C₂H₄ adsorbed on the clean m-HfO₂(-111) surface, coverage 0.76 per nm², intact
functional: r2SCAN+rVV10
adsorbate net charge from Bader analysis: 0.04 e
change in vacuum level on adsorption: -0.26 eV

EtSH adsorbed on α-quartz SiO2(0001) with 9.7 geminal silanols per nm², coverage 0.70 per nm², intact
functional: RPA@PBEsol//r2SCAN+rVV10
remark: the same calculation in CCSD(T)-corrected RPA+rSE missed its lab check
adsorption energy, defined as E(adsorbate/surface) − E(surface) − E(free adsorbate): -0.26 eV

clean Si(001)-2×1 at an in-plane strain of −3.0%, reaction SiH2Cl2(g) → SiHCl2* + H* (dissociative adsorption) at the two atoms of one dimer (bare Si and bare Si), 2.22 nm² cell
functional: RPBE//r2SCAN+rVV10
remark: not checked against measurements
reactant adsorption energy (negative if bound): 0.18 eV
energy of reaction, from isolated reactants to product: -1.56 eV

a-InGaZnO₄ model prepared by cooling at 3 K/ps, In atom (neighbours O at 2.14, 2.18, 2.19, 2.23, 2.24 and 2.35 Å; nearest metal Ga at 2.96 Å; 4.55 Å from the defect) at interstitial H (charge 0; as H on metal; nearest metals Zn at 1.8 Å, Zn at 1.9 Å, In at 2.5 Å, Ga at 2.8 Å and Zn at 3.4 Å)
functional: HSE06 on r2SCAN geometries
remark: a learned potential made the glass; the structure isn't a minimum in HSE06; this method's Ga and In couplings were 30 to 70% too small in two measured radicals; the isotropic part lacks core polarization; this form is never the stable one in HSE06
A_iso(¹¹⁵In): -33.1 MHz
¹¹⁵In hyperfine coupling tensor principal component (smallest in magnitude): -30.9 MHz
¹¹⁵In HFCC (intermediate-magnitude principal component): -33.9 MHz
largest-magnitude principal value of the ¹¹⁵In hyperfine tensor: -34.4 MHz

amorphous In-Ga-Zn-O (In:Ga:Zn = 3:1:2), O atom (bonded to 2 In and 2 Zn; 3.21 Å from the defect) at an O vacancy holding one H (charge +1; as H on metal; the missing O was bonded to 3 In; nearest metals In at 2.1 Å, In at 2.2 Å, In at 2.6 Å, Zn at 3.3 Å and Zn at 3.5 Å)
functional: r2SCAN
remark: not checked against measurements; a learned potential made the glass; without the cell's charged background, about 0.2 eV higher per unit of positive charge; with the core hole its sign may differ
ΔE_B(O 1s, initial state) with respect to the pristine-film O average: -0.04 eV
ΔE_B(O 1s, initial state) with respect to the same site in the defect-free cell: 0.06 eV

reaction W((CH3)3CN)2* → W(CH3C(CH2)(CH3)N)((CH3)3CN)* + H* on Si-terminated tetragonal WSi2(112)
functional: harmonic transition-state theory on rev-vdW-DF2
remark: this method missed its lab check on barriers
log10(k_1/s⁻¹), forward step, T = 200 °C: -1.8
log10(k_1/s⁻¹), forward step, T = 300 °C: 0.7
log10(k_1/s⁻¹), forward step, T = 400 °C: 2.5
base-10 logarithm of the per-site reverse rate constant in s⁻¹ at 300 °C and unit coverages: -6.3

amorphous Al₂O₃ surface with an OH density of 7.2 nm⁻², reaction O-H* + Mo(MeCp)(CO)2(NO) → O-Mo(CO)2(NO)* + MeCpH (Mo(MeCp)(CO)2(NO) = dicarbonyl(methylcyclopentadienyl)(nitrosyl)molybdenum) at a full inhibitor layer of acetic acid (bound by AcOH + OH* → C2H3O2* + H2O; 5.4 per nm²), less one molecule per cell,, 1.11 nm² cell
functional: optB88-vdW//r2SCAN+rVV10
remark: not checked against measurements; one patch of a glass that a learned potential made; the reference layer relaxed to a lower form; the slab has a lower form
reaction energy from the separated reactants to the adsorbed products: 1.11 eV
ΔE, separated reactants → separated products: 1.77 eV

the gas-phase reaction SiCl2(SMe2) → SiCl2 + Me2S
functional: ωB97M(2)//PBE0-D3(BJ)
remark: not checked against measurements
bond dissociation enthalpy at 298 K: 69.8 kJ mol⁻¹

GaN in the P63mc structure containing 6.1×10²⁰ silicon impurities per cubic centimeter on 1.39% of the gallium lattice positions, periodic array of neutral dopants, at the undoped r2SCAN lattice, no spin-orbit coupling
functional: TASK on r2SCAN geometries
remark: not checked against measurements
Fermi energy above the conduction band edge for jellium doping of the pure host to the same electron density: 0.947 eV

clean (0001) surface of ruthenium, reaction PhCOOH → C7H5O2* + H* (by O-H scission; PhCOOH = benzoic acid), 1.01 nm² cell, gas at 10 Pa
functional: transition-state theory on r2SCAN+rVV10
remark: this method missed its lab check on sticking probabilities
Arrhenius activation energy at 250 °C, relative to the adsorbed state: 0.35 eV
log10 of the prefactor of the reaction from the adsorbed state in s⁻¹ at 250 °C: 12.9
log10[k(250 °C)/s⁻¹] for the adsorbed precursor state reacting: 9.5
log k_b (base 10, backward reaction, s⁻¹) at 250 °C: 1.6
log10 of the reactive sticking probability at 250 °C: 0.0

interstitial H at a Σ5 (310)[001] symmetric tilt grain boundary in Cu3Au-structured Al₃Sc, one solute atom per 1.06 nm²
functional: r2SCAN
remark: not checked against measurements
minimum segregation energy over all sites, referenced to an interstitial site in bulk Al₃Sc (negative = attractive): -0.74 eV

gas-phase dissociative ionization e⁻ + Rh(hfac)(CO) → Rh(hfac) + CO⁺ + 2 e⁻, hfac: hexafluoroacetylacetonato
functional: PBE0-D3(BJ)//ωB97X-D3(BJ)
remark: not checked against measurements; a ground state's spin is unsure
minimum energy thermochemically required for the reaction at 0 K: 16.19 eV

amorphous In-Ga-Zn oxide (In:Ga:Zn = 4:1:1), O atom (bonded to 3 In and 1 Ga; 2.73 Å from the defect) at an O vacancy holding two H (charge 0; as two H on metals; the missing O was bonded to 2 In, 1 Ga and 1 Zn; nearest metals Ga at 2.0 Å, In at 2.4 Å, Zn at 2.4 Å, In at 2.5 Å and In at 3.2 Å)
functional: HSE06 on r2SCAN geometries
remark: such values missed their lab check; a learned potential made the glass
C_Q(¹⁷O): -1.94 MHz

a Si vacancy near the interface of SiO2 on Si0.75Ge0.25(110) strained to Si, 4.5 Å into the Si0.75Ge0.25 from interface 2, at a site bonded to 1 Ge + 3 Si
functional: HSE06
remark: one site in one model; a nearby site is lower; a lower state of another sort isn't counted; a broken-symmetry spin state; this method missed its lab check
defect effective U parameter centered on charge state -1: 0.36 eV

P–Ge pair (neutral atoms, isolated), lowest electronic state found
functional: scalar-relativistic r2SCAN
HOMO level at 1.1 Å separation: -4.32 eV
HOMO level at 1.2 Å separation: -4.83 eV
HOMO level at 1.3 Å separation: -5.36 eV
HOMO level at 1.4 Å separation: -5.84 eV
HOMO level at 1.5 Å separation: -6.24 eV
HOMO level at 1.6 Å separation: -6.55 eV

beta-silicon nitride, N-site vacancy complexed with a Si antisite on the N site, on the N site with 3 Si neighbours at a mean 1.74 Å and the N site with 3 Si neighbours at a mean 1.74 Å, net spin 1 μB at charge -1 and 0 μB at charge -2
functional: r2SCAN
remark: one charge is never the lowest (negative U); such values missed their lab check
lattice relaxation energy in charge state -1, starting from the relaxed structure of charge state -2: 0.76 eV
electron–phonon coupling strength (Huang–Rhys factor) in charge state -1, from the geometry of charge state -2: 16
effective mode energy in charge state -1, one-dimensional -1/-2 configuration coordinate: 39 meV
lattice relaxation energy in charge state -2, starting from the relaxed structure of charge state -1: 0.71 eV
electron–phonon coupling strength (Huang–Rhys factor) in charge state -2, from the geometry of charge state -1: 15
effective mode energy in charge state -2, one-dimensional -1/-2 configuration coordinate: 38 meV

bond cleavage in adsorbed C₂H₄ yielding CH₂CH* + H* on the Mo/Si termination of tetragonal MoSi₂(110)
functional: harmonic transition-state theory on RPBE//rev-vdW-DF2
log10(k_1/s⁻¹), forward step, T = 200 °C: 7.9
log10(k_1/s⁻¹), forward step, T = 300 °C: 8.9
log10(k_1/s⁻¹), forward step, T = 400 °C: 9.5
base-10 logarithm of the per-site reverse rate constant in s⁻¹ at 300 °C and unit coverages: 8.4
log10 of the reaction probability per gas-surface collision at 300 °C: -5.6

CH₂CH₂I(a) → CH₂ICH(a) + H(a) on the Mo(110) facet
functional: rev-vdW-DF2
remark: a reactant or product has no intact minimum
C-H bond length in the transition state (breaking bond): 1.57 Å
imaginary frequency of the transition state (magnitude, rigid slab): 1034 cm-1
transition-state net Bader charge of the adsorbate: -0.82 e
change in forward activation energy on including zero-point energy: -0.15 eV

amorphous In-Ga-Zn-O (In:Ga:Zn = 1:1:2), Zn atom (bonded to 5 O at 1.94 to 2.44 Å), defect-free, quenched sample 5
functional: r2SCAN with semicore states
remark: such values missed their lab check; a learned potential made the glass
nuclear quadrupole coupling constant C_Q of ⁶⁷Zn: 23.0 MHz

clean (110) surface of tungsten, reaction Hf(NMe2)4 → C8H23HfN4* + H* (by C-H scission; Hf(NMe2)4 = tetrakis(dimethylamido)hafnium) at a full inhibitor layer of hexafluoroacetylacetone (enol) (bound by Hhfac → C5HO2F6* + ½ H2; 2.0 per nm²), less one molecule per cell,, 1.48 nm² cell, gas at 10 Pa
functional: transition-state theory on rev-vdW-DF2//r2SCAN+rVV10
remark: not checked against measurements; with estimated vibrations
log₁₀ of the net reaction rate per surface site (s⁻¹) at 150 °C, side reactions ignored: 2.0
log₁₀ of the net reaction rate per surface site (s⁻¹) at 250 °C, side reactions ignored: 0.3
log₁₀ of the net reaction rate per surface site (s⁻¹) at 350 °C, side reactions ignored: -0.8

amorphous In-Ga-Zn oxide (In:Ga:Zn = 1:1:4), Ga atom (bonded to 4 O; 3.69 Å from the defect) at an O vacancy holding one H (charge +1; as H on metal; the missing O was bonded to 1 In, 1 Ga and 2 Zn; nearest metals Ga at 1.9 Å, Zn at 2.0 Å, In at 2.5 Å, Zn at 2.6 Å and Zn at 3.3 Å)
functional: LAK on r2SCAN geometries
remark: such values missed their lab check; a learned potential made the glass
⁷¹Ga quadrupolar coupling constant C_Q: 11.8 MHz

gas-phase dissociative ionization e⁻ + nPrOH → CH2CH2OH + CH3⁺ + 2 e⁻, parent molecule: 1-propanol
functional: B2GP-PLYP-D3(BJ)//ωB97X-D3(BJ)
remark: this method's mean absolute error is over its lab check's limit
minimum energy thermochemically required for the reaction at 0 K: 13.47 eV

clean TiN (100) facet, reaction Mo(PhEt)2 → Mo(PhEt)* + PhEt* (Mo(PhEt)2 = bis(ethylbenzene)molybdenum) at a full inhibitor layer of butylphosphonic acid (bound by BuPO3H2 → PC4H10O3* + ½ H2; 5.6 per nm²), less one molecule per cell,, 1.78 nm² cell, gas at 10 Pa
functional: transition-state theory on rev-vdW-DF2//r2SCAN+rVV10
remark: not checked against measurements; a structure isn't fully relaxed; a surface atom is drawn up, over an unknown barrier; from a constrained structure, not a true saddle; its electronic state is in doubt; the top may be a constrained point on the way into the layer; with estimated vibrations
log10[k(250 °C)/s⁻¹] for the adsorbed precursor state reacting: -68.3

4H-silicon carbide, H at an interstitial site complexed with an O-for-C substitution, 4H polytype, charge +1, C1 symmetry, atom: the defect's H, with 2 Si as neighbours
functional: r2SCAN
remark: the structure may be metastable in r2SCAN
single-atom spring constant k_max along the stiffest direction with all other atoms clamped: 17.7 eV/Å²
on-site force constant along the intermediate principal axis (all other atoms fixed): 3.85 eV/Å²
smallest eigenvalue of the on-site force-constant matrix with all other atoms held fixed: 3.05 eV/Å²
E_ZP(H) − E_ZP(D) in the harmonic approximation: 73 meV